First-principles data

r²SCAN gives K3CdFe2F9 (#123) a magnetic moment per atom of 0.00 μ_B/atom.